Simulation summary

When the gas-phase dissociation 2-C5F8 → CF3CCCF2 + CF3 (parent molecule: octafluoro-2-pentyne) is calculated with PBE0-D3(BJ)//ωB97X-D3(BJ) (remark: not checked against measurements), the bond dissociation energy at 0 K is 3.24 eV. We ran HSE06-D3(BJ)//r2SCAN+rVV10 on the reaction Mg(acac)* + F* + Sn(acac)2(g) → Mg(acac)2* + SnF(acac)(g) at a top Mg atom (originally bonded to 5 F) on (110) facet of MgF2 (1.58 nm² cell) (remark: not checked against measurements; a state may be metastable) and found that its reaction energy of the ligand's uptake is -0.01 eV. We ran HSE06-D3(BJ) on r2SCAN+rVV10 geometries on a MoS2/MoS2/WS2 trilayer (bottom to top) with AbA CaC AcA stacking (sites lettered from the bottom, anions in capitals, strained to a common lattice) (remark: not checked against measurements) and found that its electrostatic potential step (vacuum above minus below) is 74.6 mV and its out-of-plane 2D polarization (positive upward) is 0.661 pC/m. When a Zn atom (neighbours O at 1.88, 1.92, 2.00 and 2.00 Å; nearest metal Ga at 2.81 Å; 4.59 Å from the defect) at an O vacancy (charge +1; the missing O was bonded to 2 Ga and 1 Zn; nearest metals Ga at 1.6 Å, Ga at 1.8 Å, Zn at 2.5 Å, Ga at 3.4 Å and Zn at 3.5 Å) in amorphous In-Ga-Zn oxide (In:Ga:Zn = 1:3:6) is calculated with LAK on r2SCAN geometries (remark: not checked against measurements; a learned potential made the glass; the isotropic part lacks core polarization; this form is never the stable one in HSE06), the isotropic ⁶⁷Zn hyperfine coupling is 5.9 MHz, the principal ⁶⁷Zn hyperfine value (smallest in size) is 5.0 MHz, the principal ⁶⁷Zn hyperfine value (middle in size) is 5.2 MHz and the principal ⁶⁷Zn hyperfine value (largest in size) is 7.6 MHz. When Pt segregant at the Σ3 (112)[1-10] STGB in bcc Mo (substituting on the most compressed Mo site, one solute atom per 0.73 nm²) is calculated with r2SCAN meta-GGA (remark: this method missed its lab check), the segregation energy from a substitutional site in bulk Mo (negative if bound) is -0.13 eV. When the recoil ejection of Si from the surface of bare Si(111), with adatoms and rest atoms (2×2) (kick along the outward normal to the Si atom, which has 3 Si-Si bonds to the surface and lies 0.70 Å below the highest atom, 1.54 nm² cell at 0 K) is calculated with r2SCAN+rVV10 on r2SCAN geometries (remark: the same calculation in r2SCAN missed its lab check on differences between elements' cohesive energies), the frozen-atom removal energy (to take neutral Si far away with every atom frozen) is 6.69 eV. When the reaction O-H* + Hf(OiPr)4 → O-Hf(OiPr)3* + iPrOH (Hf(OiPr)4 = tetraisopropoxohafnium) on wz-CoO(0001) with 5.7 bridging OH nm⁻², as a model of the native oxide on cobalt (1.40 nm² cell, gas at 10 Pa) is calculated with transition-state theory on rev-vdW-DF2//r2SCAN+rVV10 (remark: this method missed its lab check on sticking probabilities; this method nearly closes the oxide's gap), the log10 of the reverse rate constant in s⁻¹ (250 °C) is 12.2 and the log10 of the reaction probability per collision (250 °C) is 0.0. We ran r2SCAN ΔSCF on an O atom (neighbours Ga at 1.96 Å (which has 5 O), Zn at 2.00 Å (4 O), In at 2.08 Å (4 O); 2.62 Å from the defect) at an O vacancy holding one H (charge +1; as H on metal; the missing O was bonded to 1 Ga and 2 Zn; nearest metals Ga at 1.5 Å, Zn at 2.0 Å, Zn at 2.6 Å, Ga at 2.9 Å and Ga at 2.9 Å) in InGaZnO4 (amorphous, quench rate = 3 K/ps) (remark: not checked against measurements; a learned potential made the glass; includes a lasting rearrangement of the glass; without the cell's charged background, about 0.2 eV higher per unit of positive charge) and found that its core-level O 1s binding-energy shift (relative to its element's mean in the defect-free film) is -0.52 eV. We ran rev-vdW-DF2 on H2* → 2 H* on Co/Si-terminated CoSi2(110) (remark: this method missed its lab check) and found that its activation barrier from the adsorbed reactant is 0.21 eV and its energy of the transition state relative to the gas-phase reactant is -0.18 eV. When an O atom (bonded to 1 In, 1 Ga and 2 Zn; 2.86 Å from the defect) at an O vacancy holding two H (charge 0; as two H on metals; the missing O was bonded to 3 In; nearest metals In at 2.0 Å, In at 2.2 Å, In at 2.3 Å, Ga at 3.0 Å and Zn at 3.1 Å) in amorphous 4:2:3 indium-gallium-zinc oxide is calculated with r2SCAN meta-GGA (remark: not checked against measurements; a learned potential made the glass; with the core hole its sign may differ), the initial-state O 1s binding-energy shift (relative to its element's mean in the defect-free film) is -0.14 eV and the initial-state O 1s binding-energy shift (relative to the same atom without the defect) is 0.16 eV. We ran r2SCAN ΔSCF on r2SCAN+rVV10 geometries on an O atom (in C8H10O2Ru; bonded to C; one of 2 alike) of the adsorbed product of the step Ru(dmbd)(CO)3 → Ru(dmbd)(CO)2* + CO* (dmbd = 2,3-dimethylbutadiene) on pristine platinum (111) substrate (coverage 0.94 per nm²) (remark: its lab check passed, but had no case like this; the program warned about the relaxation's electronic state; the product may have lower forms) and found that its core-level O 1s binding energy (from the Fermi level, calibrated to one measured line) is 531.04 eV. When the reaction cyclo[C(C(CH3)2)CHCHC(CH3)CHCH]* + O* → cyclo[C(C(CH2)(CH3))CHCHC(CH3)CHCH]* + OH* on Ru(10-11) is calculated with rev-vdW-DF2, the C-H distance in the transition state (breaking bond) is 1.39 Å, the H-O distance in the transition state (forming bond) is 1.34 Å, the magnitude of the transition state's imaginary frequency (rigid slab) is 1424 cm-1, the net Bader charge on the adsorbate in the transition state is -1.19 e and the zero-point correction to the forward barrier is -0.15 eV. We ran PBE0-D3(BJ)/SMD//B3LYP-D4 on the aqueous cleavage of the Si-O bond of Si(OH)3-OH by H2O2 (keeping its O-O bond) (3 further explicit waters, etchant at 1 mol/L, associative path) (remark: this method missed its lab check) and found that its Gibbs energy barrier at 25 °C (largest rise from the reactants or any minimum reached first) is 72.1 kJ/mol and its log10 of the Eyring rate per bond in s⁻¹ (25 °C, 1 mol/L of etchant) is 0.2. We ran RPBE at r2SCAN's lattice on the H_i–Ti_Hf complex in monoclinic hafnium oxide (charge +1, C1 symmetry, local vibrational mode: the highest of 2, mainly a stretch of O-H) and found that its harmonic wavenumber is 3475 cm-1. We ran r2SCAN+rVV10 on a vertical heterostructure of one SnS2 monolayer on one polar α-In2Se3-type Ga2S3 monolayer (1×1 on 1×1 cells, the polar layer strained to fit, the polar layer's dipole towards SnS2, which lies on its fourfold side) (remark: not checked against measurements) and found that its valence band maximum relative to the vacuum above (at 0.33 of the way from Γ to M) is -5.771 eV, its share of the valence band maximum on layer 1 from the bottom is 100 %, its share of the valence band maximum on layer 2 from the bottom is 0.00 %, its conduction band minimum relative to the vacuum above (at M) is -5.158 eV, its share of the conduction band minimum on layer 1 from the bottom is 2 % and its share of the conduction band minimum on layer 2 from the bottom is 98 %. When a short-circuited metal-ferroelectric-metal capacitor of P4mm BaTiO3(001) with SrO-terminated SrRuO3(001) as the metal (17 cation planes thick, ending in TiO2, cubic perovskite SrRuO3 strained to fit the film, abrupt single-domain model, with Zr in place of all the outermost cations at its top interface, polarized toward the top interface, planes counted from the interface that the polarization points away from) is calculated with r2SCAN+rVV10 (remark: not checked against measurements), the mean cation Bader charge in cation plane 13 is 2.30 e, the mean cation Bader charge in cation plane 14 is 1.56 e, the mean cation Bader charge in cation plane 15 is 2.30 e, the mean cation Bader charge in cation plane 16 is 1.56 e and the mean cation Bader charge in cation plane 17 is 2.61 e. We ran RPBE//rev-vdW-DF2 on the Langmuir–Hinshelwood step N(CH3)2* + NH3* → HN(CH3)2* + NH2* on W(110) and found that its activation barrier from the separately adsorbed reactants is 0.70 eV. We ran r2SCAN+rVV10 on one Sb atom on free-standing graphene with a four-atom hole (one C and its three neighbours) (at the transition state for passing through) (remark: the spin state depends on the k-mesh) and found that its Hirshfeld moment of Sb is 0.00 μB and its net spin moment is 0 μB. When the reaction O-[C2H6ClSi]* + MoCl5 → O-MoCl4* + [C2H6ClSi]Cl at a full inhibitor layer of dichlorodimethylsilane (bound by SiMe2Cl2 + H* → SiC2H6Cl* + HCl; 3.6 per nm²), less one molecule per cell, on a-Al2O3 slab with 7.2 surface OH per nm² (1.11 nm² cell) is calculated with optB88-vdW//r2SCAN+rVV10 (remark: not checked against measurements; one patch of a glass that a learned potential made; the slab has a lower form), the reaction energy (from the separated reactants to the adsorbed products) is -0.89 eV. When a Pt_Ga center in CuAu-type InGaAs2 (net spin 1 μB at charge 0 and 0 μB at charge -1) is calculated with r2SCAN meta-GGA (remark: one charge would lose its carrier to a band; this method missed its lab check), the transition level above valence band (0/-1) is 0.40 eV and the transition level below conduction band (0/-1) is -0.10 eV. We ran scalar-relativistic r2SCAN on an isolated neutral Be–Cs atom pair (lowest electronic state found, the interaction energy over the bare nuclei's repulsion) (remark: not checked against measurements) and found that its screening function (0.9 Å apart) is 0.0246, its screening function (1 Å apart) is 0.0191, its screening function (1.1 Å apart) is 0.0148, its screening function (1.2 Å apart) is 0.0114, its screening function (1.3 Å apart) is 0.00861 and its screening function (1.4 Å apart) is 0.00650. We ran PBE0-D3(BJ)/SMD//B3LYP-D4 on the aqueous cleavage of the Si-Si bond of Si(OH)F-Si on an edge of a ten-atom cage cut from silicon and capped with H, as on a (100) face (a cluster model of silicon) by water (3 further explicit waters, in pure water, direct path with no adduct) (remark: this method missed its lab check) and found that its Gibbs energy barrier at 25 °C (largest rise from the reactants or any minimum reached first) is 72.9 kJ/mol and its log10 of the Eyring rate per bond in s⁻¹ (25 °C, in pure water) is 0.0. We ran rev-vdW-DF2 on PH3 on (110)-oriented tetragonal MoSi2 with a mixed Mo/Si terminating layer and found that its shortest bond from adsorbate P to surface Mo is 2.46 Å and its P-H bond length within the adsorbate is 1.43 Å. We ran HISS on interstitial oxygen in amorphous indium gallium zinc oxide (In:Ga:Zn = 2:1:2) (at a site where it rests at charge 0 as a peroxide ion, with O bonded to Ga at 1.98 Å, In at 2.24 Å, and O bonded to Zn at 1.95 Å, Zn at 1.99 Å, Fermi level at the conduction band minimum, against ½O2) (remark: a learned potential made the glass; not checked against measurements, and a related check on crystals missed; one site in one model) and found that its formation energy (charge 0) is 0.72 eV and its formation energy (charge -2) is -1.77 eV. When vanadium substituting for Ga in ZB gallium arsenide (net spin 2 μB at charge 0 and 3 μB at charge -1) is calculated with HSE06 hybrid DFT, the transition level above valence band (0/-1) is 1.18 eV and the transition level below conduction band (0/-1) is 0.18 eV. When a Co_Si center in 4H-silicon carbide (space group P63mc) (4H polytype, hexagonal (h) Si site, charge -2, 3 unpaired electrons, no free-carrier scattering, 1e20 defects/cm³) is calculated with r2SCAN + T-matrix and Boltzmann transport (remark: this method missed its lab check on dopants that give free carriers; the defect's scattering is probably a little low; leaves out scattering by the defect's spin or reorientation), the mean phonon-defect scattering rate from the force-constant change alone (2 THz) is 0.066 ns⁻¹, the mean phonon-defect scattering rate from the force-constant change alone (3 THz) is 0.34 ns⁻¹, the mean phonon-defect scattering rate from the force-constant change alone (4 THz) is 1.2 ns⁻¹, the mean phonon-defect scattering rate from the force-constant change alone (6 THz) is 11 ns⁻¹, the mean phonon-defect scattering rate from the force-constant change alone (8 THz) is 100 ns⁻¹ and the mean phonon-defect scattering rate from the force-constant change alone (12 THz) is 81 ns⁻¹. We ran CCSD(T)//ωB97X-D3(BJ) on the gas-phase dissociative electron attachment e⁻ + GaMe2(SMe) → GaMe2⁻ + SMe (remark: not checked against measurements) and found that its thermochemical threshold energy at 0 K is 2.60 eV. We ran HSE06 hybrid DFT on nitrogen adatom on free-standing monolayer hexagonal BN (remark: not checked against measurements) and found that its binding energy of the free neutral atom to the sheet (positive if bound) is 0.14 eV. We ran ωB97M-V/SMD//B3LYP-D4 on the transition state in the aqueous cleavage of the Hf-O bond of Hf(OH)3-OHf(OH)3 (a cluster model of HfO2) by OH⁻ (3 further explicit waters, etchant at 1 mol/L, hydrolysis; at this point: Hf-O breaks) and found that its Hf-O Wiberg bond order (bond to the leaving group) is 0.06, its intrinsic atomic orbital charge on the central Hf is 1.74 e and its intrinsic atomic orbital charge on the leaving O is -0.90 e. When gaseous MoMeF2⁺ (triplet, cation of: difluoro(methyl)molybdenum) is calculated with ωB97M-V//ωB97X-D3(BJ) (remark: the singlet is spin-contaminated, so the true gap is probably about twice this), the electronic energy of the singlet relative to the triplet is 0.32 eV. We ran B2GP-PLYP-D3(BJ)//ωB97X-D3(BJ) on the gas-phase dissociative electron attachment e⁻ + Rh(NH2)2 → Rh(NH2) + NH2⁻ (remark: not checked against measurements) and found that its thermochemical threshold energy at 0 K is 2.29 eV. When single Cs atom on freestanding 1H-WS2 monolayer with an S divacancy formed by removing the top and bottom S atoms of one column is calculated with r2SCAN+rVV10 (remark: this method missed its lab check), the binding energy (at its deepest site, against the free atom, positive if bound) is 2.93 eV, the energy relative to the free atom (at the transition state for passing through) is 7.59 eV, the energy relative to bulk Cs (at its deepest site) is -2.15 eV, the energy relative to bulk Cs (at the transition state for passing through) is 8.37 eV, the energy relative to an adatom on the pristine sheet (at its deepest site) is -1.23 eV and the energy relative to an adatom on the pristine sheet (at the transition state for passing through) is 9.29 eV.